Within BLYP, AlIrMnTa (F-43m, cubic) is found to have a bulk modulus B of 214 GPa.